| crystal | case | theory | remark | Rh 3d5/2 core-level binding energy relative to EF (calibrated against one experimental peak) [eV] | ΔEB(Rh 3d5/2) relative to the substrate line [eV] |
|---|---|---|---|---|---|
| pristine Rh(111) | surface Rh atom (bonded to 9 Rh, and to Sn of the adsorbate; level with the adsorbate-free surface's top heavy atom; one of 2 alike) beside intact adsorbed Sn(NMe2)4, adsorbate coverage of 1.01 per nm² | RPBE ΔSCF on r²SCAN+rVV10 geometries | its lab check passed, but had no case like this; partly dissociated, with a bond stretched by over 18%; at best metastable, as a reacted form is lower | 306.79 | -0.43 |